DFT results

HSE06 run on AuCu2Li (space group I-4m2, No. 119), +2.4% (110) biaxial strain finished: electronic density of states near the Fermi level (within about 0.2 eV) = 0.218 states/eV per atom, mean magnitude of the group velocity on the Fermi surface = 12.02 10⁵ m/s
MACE-MPA-0 (machine-learned potential) run on BaSrAl4Te4Se4 (space group C222, No. 21) finished: mean atomic volume = 33 Å3/atom